First-principles data

triclinic ZrGe2SiO8 (space group P1, no. 1) was studied in SevenNet-0 (machine-learned potential), where its energy per atom referenced to the C2-ordered phase with 100% unlike pairs equals -3.868 meV per atom.